KC2N2I (C2/m) by GGA-PBEsol -> calculated bandgap energy 4.30 eV
Pd6Au3In2Sb (Immm), (001) surface, 6.4 Å film by EV93 -> calculated bandgap energy 0.00 eV